V₇Ni [Im3̄m, cubic]; PET-OMat-S (machine-learned potential); formation energy from the elements -0.05 eV atom⁻¹
SrCaCu₂As₂ [P3̄m1, trigonal]; r²SCAN; formation energy from the elements -0.95 eV atom⁻¹
Cu₂CrSe₄ [P4̄2m, tetragonal]; rev-vdW-DF2; formation energy from the elements -0.25 eV atom⁻¹
SrScAgTe₃ [P2₁/m, monoclinic]; r²SCAN; formation energy from the elements -1.32 eV atom⁻¹
In4Bi [P-3m1]; RPA@r²SCAN (remark: doubtful: it includes the strain energy of another functional's geometry); formation energy from the elements 0.04 eV atom⁻¹
Sr₂LuSbO₆ [C2/m, monoclinic]; revTPSS (remark: doubtful: it includes the strain energy of another functional's geometry); formation energy from the elements -2.79 eV atom⁻¹
As₄SeS₂ [R3̄m, rhombohedral]; r²SCAN+rVV10; formation energy from the elements -0.07 eV atom⁻¹
Ag₃Ge [P6₃/mmc, hexagonal]; LDA (remark: doubtful: it includes the strain energy of another functional's geometry); formation energy from the elements 0.10 eV atom⁻¹
MgLa₃Fe [Pm3̄m, cubic]; WC; formation energy from the elements 0.04 eV atom⁻¹
Ti2Nb2Ge3 [R-3m]; r²SCAN; formation energy from the elements -0.29 eV atom⁻¹
Zr2N [I41/amd]; PBEsol; formation energy from the elements -1.40 eV atom⁻¹
LaYScAlO₆ [R3, rhombohedral]; r²SCAN (remark: doubtful: it includes the strain energy of another functional's geometry); formation energy from the elements -3.74 eV atom⁻¹
AgZnVO₄ [I4̄, tetragonal]; LDA (remark: doubtful: it includes the strain energy of another functional's geometry); formation energy from the elements -1.79 eV atom⁻¹
Mo₂FePt₉ [P4/mmm, tetragonal]; PBEsol (remark: doubtful); formation energy from the elements -0.19 eV atom⁻¹
CSi₇ [R3̄m, rhombohedral]; PET-OMat-S (machine-learned potential); formation energy from the elements 0.42 eV atom⁻¹
As2SSe2 [C2/m]; r²SCAN+D3(BJ); formation energy from the elements -0.13 eV atom⁻¹